| Compound | System | Method | Result |
|---|---|---|---|
| low quartz (silicon dioxide) | substitutional N on the O site adjacent to Cu at an interstitial site, charge +1, spin 1/2, about C1 symmetry | hybrid DFT (HSE06) | integrated spin density summed over all Cu sites 0.66 electrons; integrated spin density summed over all N sites 0.21 electrons; integrated spin density summed over all O sites 0.12 electrons; integrated spin density summed over all Si sites 0.01 electrons |
| wurtzite zinc(II) oxide | substitutional Cu on the Zn site adjacent to a Zn vacancy, charge -1, spin 1, about Cs symmetry | hybrid DFT (HSE06) | integrated spin density summed over all Cu sites 0.98 electrons; integrated spin density summed over all O sites 0.99 electrons; integrated spin density summed over all Zn sites 0.03 electrons |